DFT results

Compound; Symmetry; System; expt.; Theory; Electron work function [eV]
VS2; No. 164; 2D sheet, 2 layers thick; -; PBE+D3(BJ); 5.50
Ca3GaAl2Sb; No. 44; (100) slab, 8.6 Å thick film; -; DFT-LDA; 3.68
TiPtSi2; No. 26; (010) slab, 14.0 Å thick film; -; GGA-PBE; 4.76
CoNiGeSi3; No. 160; (11-20) slab, 5.8 Å thick film; -; r²SCAN+SOC; 4.90
TiNbMo2; No. 44; (010) slab, 4.5 Å thick film; -; GGA-PBEsol; 4.07
TiNbRu2; No. 123; (110) slab, 8.6 Å thick film; -; GGA-PBE; 4.06
δ-WN; -; (11-20) slab, 10.0 Å thick film; WN (phase not stated): work function = 5 eV; GGA-PBE; 4.45
FeCoNi; No. 107; (100) slab, 4.9 Å thick film; -; GGA-PBEsol; 4.55
ScTaRu2; No. 225; (110) slab, 8.9 Å thick film; -; DFT-LDA; 4.12
CoAgAl; No. 156; (11-20) slab, 4.2 Å thick film; -; GGA-PBE; 4.24
costibite CoSbS; Pmn21; (010) surface, 9.6 Å film; -; GGA-PBE; 4.24
Nb2AlC MAX phase; No. 194; (10-10) slab, 10.8 Å thick film; -; r²SCAN; 4.06